Simulation summary

ωB97M-V/SMD//B3LYP-D4 predicts that the aqueous cleavage of the Si-Cl bond of Si(SiH3)3-Cl (a cluster model of silicon after a halogen's etch) by OH⁻ (2 further explicit waters, etchant at 1 mol/L, direct path with no adduct) (remark: this method missed its lab check; no saddle was found, so a constrained structure stands in for it) has a ΔE_elec of the TS relative to the reactant asymptote, Si-O forms, Si-Cl breaks, one H transfers of -22.0 kJ/mol.